Calculated properties

With r2SCAN+rVV10, we obtain for a free-standing (001) film of 6 cation layers cut from anatase (I41/amd) TiO2 (bare) (remark: this method missed its lab check) a Δd_1,2/d_bulk (cation layers counted from the surface, average of both surfaces) of -2.8 %, a Δd_2,3/d_bulk (cation layers counted from the surface, average of both surfaces) of 0.3 % and a Δd_3,4/d_bulk (cation layers counted from the surface, average of both surfaces) of -0.2 %.

Calculations on the gas-phase dissociative electron attachment e⁻ + InCl2(SMe) → InCl2 + SMe⁻ with CCSD(T)//ωB97X-D3(BJ) (remark: not checked against measurements) yield an E_th (thermochemical, 0 K) of 1.03 eV.

Calculations on a Mg_Al-Hᵢ pair in α-Al₂O₃ (R3̄c, No. 167) (charge +2, C1 symmetry, local vibrational mode: the highest of 3, mainly a stretch of O-H) with HSE06 at r2SCAN's lattice (remark: rough, as the stretch pulls hard on its neighbours) yield a vibrational frequency in the harmonic approximation of 3231 cm-1.

With transition-state theory on HSE06-D3(BJ)//r2SCAN+rVV10, we obtain for the reaction C4H10O3P* + H2 → BuPO3H2 + H* at a full inhibitor layer of butylphosphonic acid (bound by BuPO3H2 + OH* → PC4H10O3* + H2O; 4.5 per nm²) on hydroxylated monoclinic ZrO2(-111), with 4.5 bridging OH per nm² (1.33 nm² cell, gas at 10 Pa) (remark: r2SCAN+rVV10 missed its lab check on layers' densities and losses; an unconfirmed saddle; the reference surface relaxed to a lower form; the saddle may be that of another motion; with estimated vibrations) an Arrhenius activation energy referenced to the adsorbed state at 250 °C of 2.73 eV, a log10 of the rate constant from the adsorbed state in s⁻¹ at 250 °C of -15.7 and a lg of the reactive collision probability at the surface at 250 °C of -29.0.

With HISS, we obtain for a vacancy of Si next to a vacancy of Si in diamond cubic Si (Fd-3m) (net spin 0 μB at charge 0 and 1 μB at charge -1) (remark: may be a broken-symmetry spin state; the spin is unsure) a total mass-weighted distortion ΔQ (0/-1) of 3.56 amu^½ Å and a largest single-atom relaxation between charge states 0 and -1 of 0.28 Å.

Calculations on Siᵢ in zinc-blende ZnSe (F4̄3m, No. 216) (in the growth that favours it most, with chemical potentials relative to the elements of 0 eV for Si) with r2SCAN with HSE06 band edges (remark: a lower state may be missing; the guest may have taken a host atom's site; an unsure finite-size correction; not checked against measurements) yield a defect formation energy ΔH_D,q (q = +4, E_F = E_V) of 0.42 eV.

With harmonic transition-state theory on r2SCAN+rVV10//rev-vdW-DF2, we obtain for the reaction ZnF* → Zn* + F* on Ru(0001) (remark: the same calculation in rev-vdW-DF2 missed its lab check on barriers) a log₁₀ of the forward rate constant k_f (s⁻¹) at 200 °C of 8.0, a log₁₀ of the forward rate constant k_f (s⁻¹) at 300 °C of 8.7, a log₁₀ of the forward rate constant k_f (s⁻¹) at 400 °C of 9.2 and a lg(k_rev/s⁻¹) at 300 °C, site-normalised, unit coverages of 10.3.

Calculations on polar orthorhombic (Pca21) Hf0.5Zr0.5O2 with Ce on 6.25% of the cation sites ((001) film at -2% biaxial strain, one quasi-random Hf15Zr15Ce2O64 cell) with DFT (r2SCAN) (remark: not checked against measurements) yield a lattice constant a of 5.180 Å, a b-axis lattice constant of 4.977 Å and a unit-cell edge c of 5.175 Å.

With DFT (r2SCAN), we obtain for HfO₂:Mg (3.12 cat%) in the monoclinic P21/c phase with compensating V_O on 1.56% of sites (clamped to the polar phase's (111) plane at -1% biaxial strain, in its own lowest orientation, one quasi-random Hf31MgO63 cell) (remark: not checked against measurements; the monoclinic phase is strongly distorted) an energy relative to the polar orthorhombic Pca2_1 film of 11.1 meV per formula unit.

Calculations on Hf₀.₅Zr₀.₅O₂:Al (12.5 cat%) in the monoclinic P21/c phase with compensating V_O on 3.12% of sites (stress-free, one quasi-random Hf14Zr14Al4O62 cell) with DFT-LDA (remark: not checked against measurements) yield a ⟨ε_∞⟩ of 4.93.

Calculations on a Mg_Hf-V_O pair in m-HfO₂ (in its lowest form at each charge) with DFT (r2SCAN) (remark: not checked against measurements) yield a defect relaxation volume for q = 0 of -1.4 Å³, a rate of change of formation energy with (001) in-plane biaxial tensile strain at charge 0 of 20 meV/% and a strain coefficient of the formation energy for uniaxial stress along [100], tension positive, charge state q = 0 of -15 meV/%.

With rev-vdW-DF2//r2SCAN+rVV10, we obtain for the reaction HfCpCl3 → Hf(C5H5)Cl2* + Cl* (HfCpCl3 = trichloro(cyclopentadienyl)hafnium) on clean TiN(100) (1.16 nm² cell) (remark: r2SCAN+rVV10 missed its lab check on barriers) a transition-state energy relative to the adsorbed state of 0.50 eV and a transition-state energy referenced to the reactants at infinite separation of -1.76 eV.

With RPBE//rev-vdW-DF2, we obtain for the reaction CH3NCH2* → CH2NCH2* + H* on Ir(111) (remark: not checked against measurements) a reaction energy with each species adsorbed separately of 0.31 eV.

Calculations on InGaZnO4 (R3m) with Si on 11.1% of the In sites (1.4×10²¹ cm⁻³) (crystal with Ga and Zn in separate layers, periodic array of neutral dopants, at the undoped r2SCAN lattice, no spin-orbit coupling) with HSE06 on r2SCAN geometries (remark: this method missed its lab check) yield an optical band gap widening of the undoped host with the same number of electrons in the rigid-band model of 1.341 eV, an optical mass m_opt of the unperturbed host bands filled to the same electron concentration of 0.455 m_e and an unscreened ħω_p (undoped host, rigid bands, same electron concentration) of 2.03 eV.

With HSE06 on r2SCAN geometries, we obtain for an In atom (bonded to 5 O; 3.57 Å from the defect) at an O vacancy (charge 0; the missing O was bonded to 2 In and 1 Ga; nearest metals Ga at 1.4 Å, In at 1.8 Å, In at 2.3 Å, Zn at 2.7 Å and Zn at 3.4 Å) in amorphous multicomponent oxide with In, Ga and Zn cations in a mole ratio of 4:2:3 (remark: such values missed their lab check, which had only other elements; a learned potential made the glass; the sign means little, as η is near 1) a ¹¹⁵In quadrupolar coupling constant C_Q of 175 MHz.

With RPBE, we obtain for interstitial F at the metastable form of the coincidence interface of Al-terminated θ-CuAl2(001) with Ta-terminated WC-type TaN(0001) (one solute atom per 1.08 nm², matched at 3:15 surface cells, rotated by 15°, TaN strained by 0.1% and -3.7%) (remark: not checked against measurements; an idealized interface, with no sites tried inside the TaN; the clean interface may be only metastable) a lowest segregation energy relative to an interstitial site in bulk CuAl₂ (negative = favored) of -0.74 eV.